Computed values

Calculations on a surface Mo atom (bonded to 10 Mo, and to Co of the adsorbate; 0.1 Å above the adsorbate-free surface's top heavy atom; one of 3 alike) beside the adsorbed product of the step Co(C5H5)(CO)* → Co(C5H5)* + CO* (earlier: CoCp(CO)2 dissociates at its bond to CO) on adsorbate-free Mo (110) facet (coverage 0.89 per nm²) with PBEsol ΔSCF on r2SCAN+rVV10 geometries (remark: its lab check passed, but had no case like this; the product may have lower forms) yield a Mo 3d5/2 core-electron binding energy (CEBE) from EF on a scale anchored to one measured line of 227.82 eV and a binding energy offset of the molybdenum 3d5/2 photoemission peak from the substrate's own peak of -0.08 eV.

With scalar-relativistic r2SCAN, we obtain for an isolated pair of neutral Mn and Re atoms (lowest electronic state found, spin-unrestricted) an expectation value of S² at a separation of 1.3 Å of 2.02, an expectation value of S² at a separation of 1.4 Å of 2.03, an expectation value of S² at a separation of 1.5 Å of 2.05, an expectation value of S² at a separation of 1.6 Å of 2.13, an expectation value of S² at a separation of 1.8 Å of 2.99 and an expectation value of S² at a separation of 2 Å of 4.65.

With transition-state theory on rev-vdW-DF2//r2SCAN+rVV10, we obtain for tris(acetylacetonato)ruthenium adsorbed on a full inhibitor layer of (dimethylamino)trimethylsilane (bound by SiMe3(NMe2) + H* → SiC3H9* + C2H7N; 0.7 per nm²) on methylated amorphous SiO2 (a model of SiOCH), with 2.8 Si-CH3 and 1.4 OH per nm² (1.45 nm² cell, gas at 10 Pa) (remark: not checked against measurements; crowded by its periodic images; one patch of a glass that a learned potential made; the slab may have a lower form; with estimated vibrations) a log10(equilibrium coverage) of the molecularly adsorbed species at 250 °C, as a fraction of sites and with reactions neglected of -6.3.

With r2SCAN ΔSCF on r2SCAN+rVV10 geometries, we obtain for a Hf atom (in Cl3Hf; bonded to 3 Cl, and to 3 O of the surface) of the adsorbed product of the step HfCl4 → HfCl3* + Cl* on bare r-TiO₂(110) (rutile phase) (coverage 0.87 per nm²) (remark: not checked against measurements; the product may have lower forms; less sure for a transition metal in a compound) an EB(Hf 4f7/2) − EB(Hf 4f7/2 of Hf bonded to 4 Cl in gas-phase HfCl₄) of -1.71 eV, an initial-state contribution to the hafnium 4f7/2 chemical shift from hafnium with 4 bonded chlorine neighbours in HfCl₄ vapour of -0.30 eV and a final-state effect on the Hf 4f7/2 core-electron binding energy shift from Hf bonded to 4 Cl in gaseous HfCl₄ of -1.41 eV.

With ωB97M-V//ωB97X-D3(BJ), we obtain for the initial complex of RhF₆ with SiH₂Cl₂ on the gas-phase ligand-exchange pathway to RhHF₅ + SiHCl₂F (quartet) (remark: not checked against measurements) a H(298 K) − ΣH(free reactants, 298 K) of -21.5 kJ mol⁻¹.

Calculations on the initial uptake of MoCl5 after the inhibitor bis(dimethylamino)dimethylsilane (100 Pa; a full layer wherever it stays) on TiN(111), with a full layer of O in the places of the next N, and H on one O in three versus amorphous SiO2 with 4.1 OH per nm² (precursor at 10 Pa) with transition-state theory on rev-vdW-DF2//r2SCAN+rVV10 (no better than guessing on published processes) (remark: this method missed its lab check on sticking probabilities; first steps on ideal surfaces, not a film's selectivity; one patch of a glass that a learned potential made; the slab has a lower form; this approach missed its lab check on selectivity; uptake on oxidised TiN is rough) yield a log10(rate on oxidised TiN / rate on SiO₂) at 250 °C of 9.2.

With PBEsol + Landauer transport, we obtain for Si at the Σ11 (113)[1-10] STGB in fcc Rh (substituting for Rh, 1.19 solute atoms per nm²) (remark: the same calculation in r2SCAN missed its lab check on pure metals' clean boundaries; may not be converged) an increase in resistance-area product over the clean boundary of 0.055 fΩ m², a specific resistance of 0.256 fΩ m², a mean electron reflectance of 37.6 % and a Landauer conductance per unit cross-sectional area of 1.466 ×10¹⁵ S/m².

With r2SCAN+rVV10, we obtain for a free-standing (010) film of 6 cation layers cut from polar orthorhombic (Pca21) Hf0.5Zr0.5O2 (polar axis c, Hf and Zr in alternate planes, with 2 × (O added as a peroxide) on each face per 27 Å² cell) (remark: not checked against measurements; rough) a triplet–singlet energy difference (positive when the singlet is lower) of 3.3 eV.

Calculations on a surface Ru atom (bonded to 6 Al and 4 Ru, and to N of the adsorbate; 0.1 Å above the adsorbate-free surface's top heavy atom; one of 2 alike) beside intact adsorbed benzotriazole on pristine RuAl (110) facet (coverage 1.00 per nm²) with RPBE ΔSCF on r2SCAN+rVV10 geometries (remark: its lab check passed, but had no case like this; its calibration, in a metal, may not carry over) yield a Ru 3d5/2 core-electron binding energy (CEBE) from EF on a scale anchored to one measured line of 278.86 eV.

Calculations on scandium- and tantalum-codoped HfO₂, space group Pbcn (No. 60), cation-site fractions 3.12% Sc and 3.12% Ta (stress-free, one quasi-random Hf30ScTaO64 cell) with DFT-PBEsol (remark: not checked against measurements) yield a min(apc, bpc, cpc) of 4.897 Å, an intermediate-length cell edge in the pseudocubic setting of 5.196 Å and a largest pseudocubic lattice parameter of 5.714 Å.

Calculations on the NH₂ adlayer on the N-terminated ε-TaN(10-11) surface (1.12 nm² cell) with rev-vdW-DF2 (remark: at best metastable in rev-vdW-DF2; a forced packing, past saturation) yield a work function Φ at 14.3 nm⁻² of 2.39 eV and a mean Bader partial charge summed over each adsorbate, at 14.3 adsorbates per square nanometer of -0.42 e.

With DFT-r2SCAN, we obtain for a substitutional Cu impurity at the Mg site in magnesium oxide (remark: the spin is unsure) a number of unpaired electrons (q = +2) of 1, a number of unpaired electrons (q = +1) of 2, a number of unpaired electrons (q = 0) of 1, a number of unpaired electrons (q = -1) of 0.0, a Cu site-projected magnetic moment inside the PAW augmentation sphere, defect charge +2 of 0.47 μB and a Cu site-projected magnetic moment inside the PAW augmentation sphere, defect charge +1 of 0.92 μB.

Calculations on gaseous ScMe (name: methylscandium) with B2GP-PLYP-D3(BJ)//ωB97X-D3(BJ) (remark: not checked against measurements) yield an adiabatic ionisation potential (AIP) of 6.21 eV, an EA_v of 0.39 eV, an EA (adiabatic) of 0.53 eV and a vertical detachment energy of the anion of 0.65 eV.

With r2SCAN+rVV10//rev-vdW-DF2, we obtain for the reaction Al(CH3CH(CH2)CH3)(Cp)* → Al(CH3CH(CH2)CH3)* + (Cp)* on Al/Ir-terminated IrAl(110) (remark: this method puts whole depositions too far uphill) a reaction energy E_rxn, non-interacting separate adsorbates of 0.23 eV.

Calculations on an O atom (bonded to 2 In and 1 Ga at 1.85 to 2.23 Å) in amorphous multicomponent oxide with In, Ga and Zn cations in a mole ratio of 10:1:1 (defect-free, quenched sample 3) with DFT-r2SCAN (remark: such values missed their lab check; a learned potential made the glass) yield a ¹⁷O C_Q of 3.66 MHz and an EFG asymmetry parameter η of 0.70.

Calculations on a Cl atom (bonded to 3 W of the surface; one of 3 alike) of reacted Si(nPr)Cl3 (split into C3H7Si (on W) and 3 × Cl (on W)) on adsorbate-free W (110) facet (coverage 0.88 per nm²) with r2SCAN+rVV10 (remark: other products may be lower) yield a shortest Cl–W bond length to the surface of 2.49 Å, a d_max(Cl–W) to the surface of 2.59 Å and a vertical distance above the highest heavy atom of the adsorbate-free surface of 1.9 Å.